DFT results

crystal & symmetry & theory & result \\
\hline
C8H14Cu2N6O5 & C2/c, monoclinic & r²SCAN+rVV10 & m*_DOS (electrons) 18 m₀; Nc at 300 K 2e+21 per cm³; ΔE to next CB (same spin) 0.00 eV; effective hole mass 32 m₀; effective hole mass for density of states calculations 14 m₀; effective density of states in the valence band at 300 K 1.4e+21 per cm³ \\
Y2MgIr4Sn3 & P-4m2, tetragonal & r2SCAN & density of states at the Fermi energy 0.50 per eV per atom \\